| Compound | Space group | Case | Theory | Remark | Result | experiment |
|---|---|---|---|---|---|---|
| SnBe2GeP4 | I-4, tetragonal | silicon-on-germanium substitution, 1 in 4 | HSE06 | - | unit-cell parameter a 5.270 Å; length of lattice vector c 10.59 Å; mean distance between the dopant and its 4 nearest neighbours 2.274 Å; relative change in mean atomic volume -0.602 % | - |
| tantalum tungsten selenide (TaWSe4) | Pmma, orthorhombic | - | rVV10 | - | ΔEf -0.6 eV/atom | - |
| barium strontium palladium phosphide (BaSrPd2P2) | P-3m1, trigonal | selenium-on-phosphorus substitution, 1 in 8 | PBEsol | doubtful | substitutional energy -0.8 eV | - |
| hafnium tin sulfide (HfSn2S6) | - | indium-on-tin substitution in a sheet, 1 in 8 | r2SCAN+rVV10 | - | work function 7.2 eV | - |
| intermetallic TiRuRhZn (110) | F-43m, cubic | 4.3 Å film | PBEsol | - | density of states within about 0.2 eV of the Fermi energy 0.992 states/eV per atom | - |
| Ag2CuPS4 | I-4 | (100) surface, 8.3 Å film | HSE03 | - | calculated minimum direct band gap 2.337 eV | - |
| tin chloride (SnCl2) | C2/m, monoclinic | sheet, 1 layer | r2SCAN | - | E_vac − E_CBM 3.9 eV | - |
| wurtzite CdSe | P6_3mc, hexagonal | niobium-on-cadmium substitution, 12.5% Nb | r2SCAN | - | unit-cell parameter a 4.367 Å; length of lattice vector c 7.046 Å; mean distance between the dopant and its 4 nearest neighbours 2.582 Å; relative change in mean atomic volume 0.528 % | - |
| MoTiCN | P6_3mc, hexagonal | phosphorus-on-nitrogen substitution, 1 in 8 | PBEsol | - | density of states within about 0.4 eV of the Fermi energy 0.639 states/eV per atom; spin polarisation in the vicinity of the Fermi level 4.70 %; total spin moment per cell 4.967 μ_B; maximum local spin moment 0.357 μ_B | - |
| BaTa2O6 | C2/m | - | PBEsol | - | polycrystalline shear wave velocity 2.502 km s⁻¹; Debye temperature from elastic constants 333.4 K | - |
| magnesium lead tin selenide (Mg2PbSnSe4) | Pmm2, orthorhombic | neutral selenium vacancy (site 2 of 4), 32-atom cell, from the pure elements | r2SCAN | - | formation energy E_f 2.6 eV | - |
| Sr3In4Ga2 | C2/m | - | r2SCAN | - | density of states within about 0.2 eV of the Fermi energy 0.345 states/eV per atom | - |
| ordered Sc0.375Ga0.625N | I-4m2, tetragonal | - | LDA | - | mixing energy relative to ScN and GaN in the F-43m structure 82.57 meV atom⁻¹; hole effective mass (harmonic mean over directions) 1.500 m_e | - |
| scandium titanium nitride (ScTiN) | Pnma, orthorhombic | - | r2SCAN+D3(BJ) | - | ΔEf -1.4 eV/atom | - |
| aluminum selenide (Al2Se3) | Cm, monoclinic | - | HSE06 | - | calculated E_gap 2.5 eV | Al2Se3 (wurtzite, P63mc): band gap = 3.1 eV (298 K) |
| intermetallic LaTi2Ga4 | - | (100) film, about 14 Å thick (on the ordered crystal's own axes), with In for the outermost Ga | r2SCAN | - | work function 4.1 eV | - |
| Ge2Te3 | R-3m, rhombohedral | sheet, 1 layer | LDA | - | work function 5.1 eV | - |
| intermetallic Rh5Co (10-10) | P-3m1, trigonal | 6.9 Å film | HSE06 | - | calculated E_gap 0.0 eV | - |
| intermetallic BaCuSn | P-6m2, hexagonal | neutral barium vacancy, 24-atom cell | HSE06 | - | density of states within about 0.4 eV of the Fermi energy 0.592 states/eV per atom | - |
| lanthanum titanium oxide (LaTiO3) | P-1, triclinic | - | r2SCAN | doubtful: the average over energy may be far from the value at the Fermi level itself, and can even change the other way | density of states within about 0.4 eV of the Fermi energy 0.265 states/eV per atom | - |
| intermetallic Mg4AlSn | P4/mmm, tetragonal | neutral tin vacancy, 24-atom cell, from the pure elements | r2SCAN | - | formation energy E_f 2.0 eV | - |
| intermetallic Ni3In | P6_3/mmc, hexagonal | silver-on-indium substitution, 1 in 6 | OFR2 | doubtful: it includes the strain energy of another functional's geometry | substitutional energy 1.5 eV | - |
| TaSiTe | P4/nmm, tetragonal | - | HSE06 | - | density of states within about 0.4 eV of the Fermi energy 0.356 states/eV per atom | - |
| intermetallic MnFe4Co3 | R-3m, rhombohedral | neutral manganese vacancy, 32-atom cell | PBEsol+DMFT | - | maximum dynamically screened moment of a d shell in the paramagnetic state 3.331 μ_B; largest instantaneous d-electron local moment 3.547 μ_B | - |
| TiHfAsP | P6_3mc, hexagonal | selenium-on-phosphorus substitution, 1 in 8 | PBEsol | - | substitutional energy 0.7 eV | - |
| scandium sulfide (ScS) | P6_3/mmc, hexagonal | (11-20) surface plane, 7.2 Å film | LDA | - | density of states within about 0.4 eV of the Fermi energy 0.724 states/eV per atom | - |
| intermetallic SrAuBi (11-20) | P6_3mc, hexagonal | 7.2 Å film | HSEsol+SOC | doubtful: the k-points may have missed a band edge, or a crossing of bands | calculated E_gap 0.4 eV | - |
| GaAl2Te3 | C2/m | sheet, 2 layers | HSE06+D3(BJ) | - | calculated minimum direct band gap 2.334 eV | - |
| calcium manganese oxide (Ca2MnO4) | Pbam, orthorhombic | (010) surface plane, 4.6 Å film | r2SCAN | - | total magnetic moment per atom 0.4 μB per atom | - |
| Sn5GeSe6 | C2/m | (010) surface, 12.5 Å film | HSE06 | - | calculated minimum direct band gap 1.206 eV | - |
| orthorhombic LaYO3 | Pnma | (100) surface, 12.1 Å film | HSE06 | - | mean nearest-neighbour (NN) spacing 2.234 Å; film thickness t from the outermost nuclear positions 10.64 Å; shortest interatomic distance 2.117 Å | - |
| zirconium titanium platinum silicide (ZrTiPt2Si2) | Pmc2_1, orthorhombic | (010) surface plane, 22.3 Å film | r2SCAN | - | density of states within about 0.2 eV of the Fermi energy 0.431 states/eV per atom | - |